Calculated properties

Crystal, Space group, System, Method, Modulus of elasticity in shear [GPa], Young's modulus [GPa], expt.
Ca3C6ICl5, R3m, -, r²SCAN+rVV10, 23, 58, -
VRu2Be, No. 225, -, r²SCAN, 98.4, 262, -
EuTa4C3N2, No. 166, -, r²SCAN, 183, 451, -
ReOs2B, No. 156, NSP calculation, r²SCAN, 244, 607, -
PaSi3, No. 221, -, r²SCAN, 89, 216, -
GdAg2, No. 74, -, r²SCAN, 20, 54, -
CuZn2GaS4, No. 82, -, r²SCAN, 37, 97, -
SrEuRu4Ge4, No. 123, -, r²SCAN, 59, 146, -
VSbO3, R-3, -, r²SCAN+rVV10, 29, 70, -
rutile GeO2, No. 136, -, r²SCAN, 149, 373, "shear modulus 150.8 GPa (rutile structure, 298 K, isotropic average), Young's modulus 378 GPa (tetragonal, isotropic average)"
Pd13Te5, No. 87, -, r²SCAN, 22, 63, -
B2 TmAu, -, -, PBE, 35.6, 95, -
InGaO3, No. 194, -, PBE, 72.9, 191, -
D03 FeCo3, -, -, r²SCAN, 103, 264, -
Na3AgAu2Bi2, No. 12, -, r²SCAN+rVV10, 16, 42, -
V3CrAl2C2, No. 156, NSP calculation, r²SCAN, 140, 338, -
HfFe2Ge2, No. 139, -, r²SCAN, 59, 156, -
RaBaPb, No. 6, -, r²SCAN+rVV10, 10, 26, -
Pr5CuBi3, P63/mcm, -, r²SCAN, 24, 63, -
CeCr2Si2C, No. 123, -, PBE, 116.1, 284, -
Li5B6C6, No. 162, -, PBE, 89, 219, -
BaOs2Ge2, No. 139, -, r²SCAN, 51, 123, -
Li3TaO4, P2/c, no spin, r²SCAN, 62, 154, -
EuNbVB6, No. 183, -, r²SCAN, 208.5, 476, -